Simulation summary

* amorphous In-Zn oxide (In:Zn = 1:2), H atom (of a hydroxyl; nearest O at 0.984 and 1.75 Å; its O has Zn at 1.92 Å (which has 4 O), In at 2.14 Å (4 O)) at interstitial H (charge -1; as a hydroxyl; nearest metals Zn at 2.4 Å, Zn at 2.4 Å, In at 2.6 Å, In at 2.7 Å and Zn at 2.7 Å): HSE06 on r²SCAN geometries (remark: such values missed their lab check, which had only other elements; a learned potential made the glass; it may ionize in a larger cell; metals trap two of the electrons, and in HSE06 such forms are almost never as stable as charge +1; includes a lasting rearrangement of the glass) ²H C_Q 0.231 MHz, quadrupolar asymmetry 0.07
* hydroxylated wurtzite ZnO(0001), with 5.6 bridging OH per nm², reaction O-SnBr3* + H2O → O-SnBr2(OH)* + HBr (co-reactant's ligand exchange; following O-H* + SnBr4 → O-SnBr3* + HBr; the grafted Sn is bonded to one O and one OH of the surface), 1.08 nm² cell: r²SCAN+rVV10 (remark: not checked against measurements; the polar slab has an unscreened field; the reference surface relaxed to a lower form) binding energy before reaction (negative if bound) -1.40 eV
* MoP (P-6m2), Sn migration by the vacancy mechanism, on P's site, paired with a vacancy of P: optB86b-vdW on r²SCAN geometries (remark: the same calculation in r2SCAN missed its lab check) activation energy of diffusion at a fixed vacancy concentration 2.05 eV
* β-Ga2O3 (C2/m), Be on Ga's site next to Cl on O's site, charge +1, spin 1/2, on the Ga site with 4 O at a mean 1.84 Å and the O site with 3 Ga at a mean 1.91 Å, about C1 symmetry, nucleus: Ga with 6 O at 1.91 to 2.10 Å, 2.1 Å from the atom with the most spin: HSE06 ∫(ρ↑ − ρ↓) dV over the atom's Voronoi cell -0.005 electrons, s-orbital spin population in the atom's PAW sphere -0.002 electrons, Np↑ − Np↓ in the atom's PAW sphere -0.004 electrons
* H-terminated diamond(110), reaction SiH3(g) + H* → SiH4(g) (abstraction by a radical) at a surface C atom, 1.07 nm² simulation cell: HSE06-D3(BJ)//r²SCAN+rVV10 with a ωB97M-V cluster correction (remark: r2SCAN+rVV10 missed its lab check on barriers) activation barrier relative to the adsorbed state 0.71 eV, apparent activation energy (TS relative to the separated reactants) 0.45 eV, backward barrier from the adsorbed products 0.49 eV, overall activation energy, largest rise from any state to a later one, with desorption included 0.71 eV
* Co (cobalt metal) (P63/mmc), P–vacancy complex, FM, P coordinated by 12 Co: RPBE (remark: rough, from a coarse k-mesh) defect relaxation volume -1.9 Å^3
* gas-phase proton-transfer reaction Ta(CH3)3ClI + HI → Ta(CH3)3I2 + HCl: ωB97X-D3(BJ) entropy of the singlet transition state relative to the separated reactants at 298 K and 1 bar -168.3 J/(mol K), ZPVE term in the enthalpy barrier for the singlet channel with respect to infinitely separated reactants 4.2 kJ/mol
* bare Ru(0001), surface Ru atom (bonded to H and 9 Ru; level with the adsorbate-free surface's top heavy atom) beside intact adsorbed Ti(OiPr)4, coverage 0.63 per nm²: r²SCAN ΔSCF on r²SCAN+rVV10 geometries (remark: its lab check passed, but had no case like this) BE(Ru 3d5/2) relative to the Fermi edge with single-line experimental calibration 279.63 eV, ruthenium 3d5/2 core-electron binding energy shift (ΔCEBE) from the same level in the substrate -0.36 eV, initial-state term of ΔEB(Ru 3d5/2) relative to the substrate line -0.30 eV, ΔBE_final(Ru 3d5/2) vs. substrate peak -0.06 eV
* gas-phase ligand-exchange reaction RhHCl2 + SiH4 → RhH2Cl + SiH3Cl: ωB97M-V//ωB97X-D3(BJ) (remark: not checked against measurements) ΔH‡(298 K) relative to separated reactants on the triplet surface 66.3 kJ/mol
* amorphous Ga-Zn oxide (Ga:Zn = 5:1), Ga atom (with a share of the trapped electrons; neighbours O at 1.83, 1.87 and 1.89 Å; nearest metal Ga at 2.32 Å; 4.73 Å from the defect) at an O vacancy holding one H (charge -1; as H on metal; the missing O was bonded to 3 Ga; nearest metals Ga at 1.8 Å, Ga at 1.8 Å, Ga at 2.5 Å, Ga at 3.4 Å and Ga at 3.7 Å): r²SCAN ΔSCF (remark: not checked against measurements; a learned potential made the glass; metals trap two of the electrons; without the cell's charged background, about 0.2 eV higher per unit of positive charge) Ga 2p chemical shift in binding energy, referenced to the average of all Ga sites in the defect-free film -1.12 eV
* NiAl (nickel monoaluminide) (Pm-3m), calcium diffusing by the vacancy mechanism, at an Al lattice site with a paired Al vacancy, rich limits bounded by the pure elements or by spontaneously forming vacancies, no competing compounds included: RPBE on r²SCAN geometries (remark: the same calculation in r2SCAN missed its lab check; diffusion in real samples may be far faster) activation energy of diffusion with equilibrium vacancies, Ni-rich 2.23 eV, activation energy of diffusion with equilibrium vacancies, Al-rich 3.27 eV
* bare (010) surface of NiSi (space group Pnma, b < a and b < c), Si atom (bonded to 3 H and N, and to 2 Ni of the surface) of intact adsorbed SiH3(NEt2), adsorption density 0.89 nm⁻²: r²SCAN ΔSCF on r²SCAN+rVV10 geometries (remark: its lab check passed, but had no case like this; the thin slab distorts; the surface is metastable, as it has a lower form) BE(Si 2p3/2) relative to the Fermi edge with single-line experimental calibration 101.01 eV, silicon 2p3/2 core-electron binding energy shift (ΔCEBE) from the same level in the substrate 1.44 eV, initial-state term of ΔEB(Si 2p3/2) relative to the substrate line 0.77 eV, ΔBE_final(Si 2p3/2) vs. substrate peak 0.67 eV
* zinc-blende GaAs (F-43m), O on As's site, net spin 1 μB at charge 0 and 0 μB at charge -1: r²SCAN + one-dimensional multiphonon theory with HSE06 coupling (remark: one charge is never the lowest (negative U); one vibration describes it poorly; from an extrapolated curve; such values missed their lab check badly, and real capture can be far faster) direct multiphonon hole capture cross-section at room temperature, charge state -1 1.6e-14 cm²
* m-hafnium(IV) oxide, iridium on the hafnium site (Ir_Hf), charge -2, spin 1/2, about C1 symmetry, nucleus: O with 1 Ir at 1.99 Å and 3 Hf at 2.11 to 2.25 Å, 1.99 Å from the atom with the most spin: r²SCAN on HSE06 geometries (remark: this charge is never the stable one) ¹⁷O NQCC -2.45 MHz, ∫(ρ↑ − ρ↓) dV over the atom's Voronoi cell 0.066 electrons
* aqueous-phase oxidation of the Ge-H bond in the Ge(GeH3)2(OH)-H cluster model of Ge by the HO2⁻ anion, 3 extra explicit H2O, [etchant] = 1 M, multistep oxidation, not the lowest path found: PBE0-D3(BJ)/SMD//B3LYP-D4 (remark: this method missed its lab check; rough, as a constrained structure stands in for a saddle; ωB97M-V's barriers for Ge and SiGe are far above those from measured etch rates) Gibbs free energy barrier at 25 °C (largest rise from the reactants or any preceding minimum) 107.9 kJ/mol
* Al(CH3)3 on CH3CH(CH3)O-covered, Al-terminated Al3Ti(110) (CH3CH(CH3)O coverage 3.6 nm⁻²), periodic surface cell of 1.4 square nanometres: r²SCAN+rVV10//rev-vdW-DF2 (remark: the same calculation in rev-vdW-DF2 missed its lab check on clean surfaces; an adsorbed state may be short-lived) adsorption energy, with more negative values meaning stronger binding -0.44 eV